compound; space group; case; theory; remark; result
ZrTaRu2; Fm-3m; -; HISS; -; bulk modulus B_0 250 GPa
Ba2AgAuO4; C2/m; +1.12% shear strain between [100] and [001]; PET-OMAD-S (machine-learned potential); -; "energy relative to the unstrained structure 0.228 meV per atom; τ 0.376 GPa"
Ti3IrRhIn3; P-6; -; DFT-PBEsol; without LO-TO splitting; top zone-centre optical mode 261 cm-1
Al3B3As4Sb2; P3m1; +1.5% biaxial strain in the (0001) plane; r²SCAN+SOC; -; "energy relative to the unstrained structure 4.904 meV per atom; average of the two in-plane principal stresses (tension taken as positive) 2.547 GPa"
Mo2Si; I4/mmm; -; TPSS; -; formation energy -0.22 eV atom⁻¹
Cs2MgH4; I4/mmm; -; DFT-r2SCAN; -; lowest zone-centre optic mode frequency (negative when imaginary) 61.43 cm-1
ε-InSe; -; +1.5% uniaxial strain along [11-20]; vdW-DF3-opt2; -; lowest zone-centre optic mode frequency (negative when imaginary) 17.78 cm-1
Co2Ge2Si; P-3m1; -; MACE-MPA-0 (machine-learned potential); -; lowest zone-centre optic mode frequency (negative when imaginary) 141.8 cm-1